Computed values

Within WC, orthorhombic Na4SeSO8 [F222, no. 22] (remark: doubtful: it includes the strain energy of another functional's geometry) is found to have an alloy formation enthalpy from the Fddd parent compounds Na2SO4 and Na2SeO4 of 2.896 meV per atom.